First-principles data

## cubic TiNiCuAl (space group F4̄3m, cubic), at 8 GPa
AM05 results
electronic density of states near the Fermi level (within about 0.2 eV): 0.489 states/eV per atom
⟨vF⟩: 3.162 10⁵ m/s

## orthorhombic AgSn (space group Amm2, orthorhombic)
DFT (PBEsol) results
electronic density of states near the Fermi level (within about 0.2 eV): 0.328 states/eV per atom

## orthorhombic HfTaPt₄ (space group Pmmm, orthorhombic)
hybrid DFT (HSE06) results
electronic density of states near the Fermi level (within about 0.2 eV): 0.232 states/eV per atom

## tetragonal Pb₂Fe₂OS₂F₂ (space group I4/mmm, tetragonal)
optB88-vdW results
electronic density of states near the Fermi level (within about 0.2 eV): 0.425 states/eV per atom
spin polarisation near the Fermi level: -49.10 %
largest local magnetic moment (spin contribution): 3.329 Bohr magnetons

## La3FeGe (space group P4mm)
DFT (r2SCAN) results
electronic density of states near the Fermi level (within about 0.2 eV): 0.469 states/eV per atom

## tetragonal Ti₂Ag (space group I4/mmm, tetragonal)
DFT (PBEsol) results
electronic density of states near the Fermi level (within about 0.2 eV): 0.720 states/eV per atom
⟨vF⟩: 3.319 10⁵ m/s
free-carrier plasma energy averaged over all directions: 4.010 eV
bare in-plane plasma frequency ωp,ab: 3.703 eV
c-axis unscreened plasma energy: 4.561 eV
ρ × λ (directional average): 13.22 10⁻¹⁶ Ω m²

## cubic CaZnAgGa (space group F4̄3m, cubic)
MS0 results
electronic density of states near the Fermi level (within about 0.2 eV): 0.388 states/eV per atom
⟨vF⟩: 8.332 10⁵ m/s

## trigonal LaScPd₂Ga₂ (space group P3̄m1, trigonal)
vdW-DF2 results
electronic density of states near the Fermi level (within about 0.2 eV): 0.806 states/eV per atom